Simulation summary

Formula, Space group, Case, Functional, Remark, Result, experiment
HfMoC2, P4/mmm, -, DFT-PBEsol, without LO-TO splitting, highest phonon wavenumber at q = 0 (without LO–TO splitting) 693 cm-1, -
KO3Cl, Pnma, shear strain of +4.5% between the [001] and [100] directions, DFT (LDA), doubtful, me* 3.64 m_e, -
WTi2V2C5, R3m, -, PW91, doubtful: it includes the strain energy of another functional's geometry, formation energy from the elements -0.57 eV atom⁻¹, -
TiSiO4, Cmmm, -, rigid-ion Morse (force field), -, bulk elastic modulus 268 GPa, -
Ta3Cr3Ga5, P63/mmc, -, DFT-PBE, -, V/N 16.0 Å³/atom, -
hexagonal Na3Sb, P63/mmc, -2.4% biaxial strain in the (11-20) plane, HSE06@PBE, -, calculated energy gap 1.15 eV, "unstrained Na3Sb (α, P63/mmc): band gap = 1.1 eV"
Re3C, Cmcm, P = 6 GPa, DFT-PBE, -, V/N 12.3 Å³/atom, -
Fe3Co2Pt, P-3m1, shear strain of +1.12% between the [11-20] and [0001] directions, DFT-PBEsol, -, total magnetic moment per atom 2.04 Bohr magnetons per atom, -
β-tin(IV) nitride, -, -, PET-MAD-S 1.6 (machine-learned potential), -, bulk elastic modulus 116 GPa, "Sn3N4 (γ, spinel, Fd-3m): bulk modulus = 149 GPa (equation of state)"
ScInGaN3, Imm2, +2.4% (001) biaxial strain, B3LYP, -, calculated energy gap 2.68 eV, -
AlCd2, I4/mmm, in the AlAu2 lattice, AM05, -, lowest zone-center optical phonon frequency (negative if imaginary) 147.0 cm-1, -
Mo3CrS4Se4, P3m1, "+1.6% strain along [11-20], no Poisson relaxation", rVV10, -, calculated energy gap 0.00 eV, -
TiMoN, C2, -, SevenNet-l3i5 (machine-learned potential), -, formation energy from the elements -0.89 eV atom⁻¹, -
IrAl3, Pm-3m, -, r²SCAN+rVV10, -, bulk elastic modulus 174 GPa, -
Y2LuScO6, R3, "R3 ordering, 50% unlike pairs", SevenNet-l3i5 (machine-learned potential), -, V/N 13.8 Å³/atom, -
MgPbGe2N4, Cm, at 2 GPa, DFT-PBE, doubtful, directionally averaged hole effective mass (harmonic mean) 1.065 m_e, -
Au4Ag5Sn3, P3m1, -1.2% (0001) biaxial strain, DFT-PBEsol, doubtful, elastic strain energy 2.850 meV per atom, -
Sn3GeS4, Cm, -, DFT-r2SCAN, -, me* 0.28 m_e, -
HfVSSe3, -, free-standing 2D crystal, DFT-r2SCAN, -, work function φ 5.84 eV, -
AuAgCd6, R-3m, -, PET-OMAD-S (machine-learned potential), -, lowest zone-center optical phonon frequency (negative if imaginary) 33.05 cm-1, -
monoclinic wolframite scandium orthoniobate, -, +1% (001) biaxial strain, DFT-PBEsol, -, me* 1.66 m_e, -
ScBN2, R3m, -, HSE03, -, calculated energy gap 3.42 eV, -
Sb4P3As, Amm2, on the lattice of In4P3As, DFT (LDA), -, average nearest-neighbor distance 2.576 angstrom; average distance from the Sb site to its 4 nearest neighbors 2.712 angstrom, -
Pd3Hg, Pm-3m, -, DFT-PBE, -, V/N 16.7 Å³/atom, -